Calculated properties

strontiofluorite (strontium fluoride), +1.5% biaxial (110) strain at constant perpendicular cell length by WC => electron effective mass m* 0.51 m_e
fluorite calcium fluoride by PBE+D3(BJ) => electron effective mass m* 0.55 m_e
Al$_2$PSb [P$\bar{4}$m2], 4 GPa by PBE+D3 => electron effective mass m* 0.25 m_e
CsNaS [P4/nmm], 0.5 GPa by PBEsol => electron effective mass m* 0.38 m_e
c-boron phosphide, (001)-plane biaxial strain: -1.2% by r²SCAN => electron effective mass m* 0.30 m_e; vs observed: unstrained BP (zincblende, F-43m): electron mass = 0.67 m_e (300 K)
zinc-blende cadmium telluride [F$\bar{4}$3m], (110)-plane biaxial strain: -1.5% by PBEsol => electron effective mass m* 0.06 m_e; vs observed: unstrained CdTe (zincblende, F-43m): electron mass = 0.0963 m_e (band edge)
2H-tin(IV) sulfide, (0001)-plane biaxial strain: +1% by PBE+D3(BJ) => electron effective mass m* 0.39 m_e
CsF$_4$H$_2$K [I422] by SCAN => electron effective mass m* 0.53 m_e
AlAs$_3$Ga$_2$ [I$\bar{4}$m2], +1.5% uniaxial deformation along [100] by PBE => electron effective mass m* 0.06 m_e
Al$_2$GaN$_3$ [P3m1] by PBEsol (remark: doubtful) => electron effective mass m* 0.25 m_e
zinc-blende SiGe [F-43m], at 1.5 GPa by mBJ => electron effective mass m* 0.29 m_e
BrI$_3$Li$_4$ [Pm$\bar{3}$m] by PBEsol => electron effective mass m* 0.34 m_e
Ga3P2Sb [I-4m2] by PBE => electron effective mass m* 0.04 m_e
HfSiC2 [R3m], +1% uniaxial strain along [0001] by r²SCAN (remark: doubtful) => electron effective mass m* 0.63 m_e
B$_2$NP [P3m1], (0001)-plane biaxial strain: +0.75% by r²SCAN => electron effective mass m* 0.41 m_e
zinc-blende GaP [F-43m], -2.25% biaxial strain in the (001) plane, other dimensions held by PBE => electron effective mass m* 0.32 m_e; vs observed: GaP (F-43m): electron mass = 0.254 m_e (n-type, cyclotron mass, B along [100], pulsed-field cyclotron resonance)
antifluorite Rb2Te [Fm-3m] by rSCAN => electron effective mass m* 0.31 m_e
AlGaN$_3$Sc [P3m1] by PBEsol => electron effective mass m* 0.46 m_e
rutile GeO2 [P42/mnm] by PBEsol => electron effective mass m* 0.23 m_e
bromellite (beryllia), 3 GPa by PBEsol => electron effective mass m* 0.60 m_e
potassium sulphide [Fm$\bar{3}$m] by PBE => electron effective mass m* 0.36 m_e
BAl2P2As [I-4m2] by PBE => electron effective mass m* 0.34 m_e
beta-lead(II) fluoride by PBE => electron effective mass m* 0.68 m_e
CdCl2-type cadmium(II) bromide, +3% uniaxial deformation along [11$\bar{2}$0] by LDA => electron effective mass m* 0.23 m_e